Computed values

* Si₃N₄ film on the Si(001) substrate, N atom (bonded to 3 Si at 1.74 to 1.80 Å; 3.4 Å from the defect's centre; 2.5 Å into the amorphous Si3N4 from the interface) at an N vacancy (charge -1; 3.2 Å into the amorphous Si3N4 from the interface) in a stack: HSE06 ΔSCF (remark: atoms' shifts narrowly missed their lab check; one small model of the interface) N 1s core-level shift relative to the same atom in the defect-free structure -0.79 eV
* dissociation of adsorbed Al(C₂H₅)Cl into Al(C₂H₅)* and Cl* on Al-terminated NiAl(100): rev-vdW-DF2 Al–Cl distance in the transition state, breaking bond 2.96 Å, TS imaginary mode frequency with a frozen slab (absolute value) 91 cm-1, ZPE(TS) − ZPE(reactant state) -0.01 eV